Within r²SCAN shifted to the HSE06 gap, Li<sub>2</sub>NH<sub>14</sub>B<sub>3</sub> (No. 62) is found to have an onset of direct absorption at 1 per μm of 7.96 eV, a theoretical onset above band gap of 0.13 eV, an onset of direct absorption at 10 per μm of 8.30 eV, a direct absorption at 589 nm of 0.00 per μm and an efficiency of an ideal solar cell 0.5 μm thick by direct absorption of 0.0 %.
TcLi<sub>8</sub>O<sub>6</sub> (No. 148) was studied in r²SCAN shifted to the HSE06 gap, where its onset of direct absorption at 1 per μm equals 3.64 eV, its theoretical onset above band gap equals 0.13 eV, its onset of direct absorption at 10 per μm equals 5.51 eV, its direct absorption at 589 nm equals 0.00 per μm and its efficiency of an ideal solar cell 0.5 μm thick by direct absorption equals 0.8 %.
Within r²SCAN shifted to the HSE06 gap, Ba3GeO4 (Pmn21) is found to have an onset of direct absorption at 1 per μm of 3.59 eV, a theoretical onset above band gap of 0.00 eV, an onset of direct absorption at 10 per μm of 3.90 eV, a direct absorption at 589 nm of 0.00 per μm and an efficiency of an ideal solar cell 0.5 μm thick by direct absorption of 0.9 %.
Within r²SCAN+rVV10 shifted to the HSE06 gap, In(SeO3)Cl (Pbca) is found to have an onset of direct absorption at 1 per μm of 5.24 eV, a theoretical onset above band gap of 0.23 eV, an onset of direct absorption at 10 per μm of 5.52 eV, a direct absorption at 589 nm of 0.00 per μm and an efficiency of an ideal solar cell 0.5 μm thick by direct absorption of 0.0 %.